DFT results

Crystal & Symmetry & Case & Method & Remark & Result \\
\hline
Ta4GaGeC2 & P-6m2 & Zr substituting for Ta (site 2 of 2), 1 in 16 & DFT-HSE06 & - & density of states N(E) averaged over approximately E_F ± 0.4 eV 0.331 states/eV per atom \\
Nb2Se5Te3W2 & P1, No. 1 & Bi substituting for Te (site 3 of 3), 1 in 6 & DFT (LDA) & - & density of states N(E) averaged over approximately E_F ± 0.4 eV 0.496 states/eV per atom \\
CGaMnMo & P63mc, No. 186 & neutral Mo vacancy, 32-atom cell & DFT-r2SCAN & - & density of states N(E) averaged over approximately E_F ± 0.4 eV 0.400 states/eV per atom; electron spin polarization in an energy window around E_F -28.46 %; net magnetic moment of the simulation cell (spin only) 18.16 μB; largest atomic spin magnetic moment 2.689 μB \\
Al3Hf2Ir & P63/mmc, No. 194 & Pt substituting for Ir, 1 in 6 & r2SCAN+rVV10 & - & density of states N(E) averaged over approximately E_F ± 0.4 eV 0.741 states/eV per atom \\
NbIr3 & P63/mmc & - & r2SCAN+SOC & - & density of states N(E) averaged over approximately E_F ± 0.4 eV 0.396 states/eV per atom \\
Zr5Sb3Se & P63/mcm & neutral Sb vacancy, 36-atom cell & r2SCAN+SOC & - & density of states N(E) averaged over approximately E_F ± 0.4 eV 0.579 states/eV per atom \\
cubic Nb3Sn & - & Pt substituting for Sn, 1 in 8 & DFT-PBEsol & - & density of states N(E) averaged over approximately E_F ± 0.4 eV 1.089 states/eV per atom \\
Ta2NbO6 & P42/mnm & - & r2SCAN+SOC & - & density of states N(E) averaged over approximately E_F ± 0.4 eV 0.292 states/eV per atom \\
Cu2Al3 & P-3m1 & Fe substituting for Cu, 1 in 12 & OFR2 & - & density of states N(E) averaged over approximately E_F ± 0.4 eV 0.265 states/eV per atom \\
Ga4SiSr2Zn3 & P-4m2, No. 115 & neutral Zn vacancy (5-fold site), 30-atom cell & BEEF-vdW & - & density of states N(E) averaged over approximately E_F ± 0.4 eV 0.381 states/eV per atom \\
SiTa2 & I4/mcm, No. 140 & In substituting for Si, 1 in 8 & DFT-r2SCAN & - & density of states N(E) averaged over approximately E_F ± 0.4 eV 0.555 states/eV per atom \\
A15 V3Ir & Pm-3n & - & HSE12s & - & density of states N(E) averaged over approximately E_F ± 0.4 eV 0.413 states/eV per atom \\
W2Mo2GeSi7 & P4mm & neutral W-on-Mo antisite (next to 1 Ge and 9 Si), 48-atom cell & HSE12s & - & density of states N(E) averaged over approximately E_F ± 0.4 eV 0.076 states/eV per atom \\
Au2RhSr8 & C2/m, No. 12 & Ag substituting for Au, 1 in 6 & DFT-PBEsol & - & density of states N(E) averaged over approximately E_F ± 0.4 eV 0.691 states/eV per atom \\
Mg4La2PtCu & Amm2 & Zn substituting for Cu, 1 in 4 & DFT-PBEsol & - & density of states N(E) averaged over approximately E_F ± 0.4 eV 0.616 states/eV per atom \\
Sb2TaTi5 & P-4m2, No. 115 & neutral Sb vacancy, 32-atom cell & DFT-HSE06 & - & density of states N(E) averaged over approximately E_F ± 0.4 eV 0.869 states/eV per atom \\
TiMo3Te8 & Cm & - & r2SCAN+rVV10 & - & density of states N(E) averaged over approximately E_F ± 0.4 eV 0.429 states/eV per atom \\
PtB & R-3m & Ga substituting for B, 1 in 14 & DFT-r2SCAN & - & density of states N(E) averaged over approximately E_F ± 0.4 eV 0.275 states/eV per atom \\
AlGaTi3 & Cm, No. 8 & - & DFT-r2SCAN & - & density of states N(E) averaged over approximately E_F ± 0.4 eV 0.634 states/eV per atom; electron spin polarization in an energy window around E_F -10.19 %; largest atomic spin magnetic moment 0.573 μB \\
Ru5Si3 & Pbam, No. 55 & Bi substituting for Ru (next to 8 Ru and 6 Si), 1 in 20 & DFT (LDA) & - & density of states N(E) averaged over approximately E_F ± 0.4 eV 0.635 states/eV per atom \\
AsNiPZr2 & P63/mmc, No. 194 & neutral P-on-As antisite, 30-atom cell & HSEsol & - & density of states N(E) averaged over approximately E_F ± 0.4 eV 0.191 states/eV per atom \\
AlAu3Y4 & Pmm2, No. 25 & - & r2SCAN+SOC & - & density of states N(E) averaged over approximately E_F ± 0.4 eV 0.730 states/eV per atom \\
Hf3Mg4Ni8Zr & I4/mmm, No. 139 & - & DFT-PBEsol & - & density of states N(E) averaged over approximately E_F ± 0.4 eV 0.714 states/eV per atom; E_mix (ref. MgZrNi2 and MgHfNi2, both P4/mmm) 0.419 meV per atom \\
Ir8Mg5Nb2Pb & Cmmm, No. 65 & middle pair & DFT-HSE06 & doubtful: the average over energy may be far from the value at the Fermi level itself, and can even change the other way & density of states N(E) averaged over approximately E_F ± 0.4 eV 0.252 states/eV per atom \\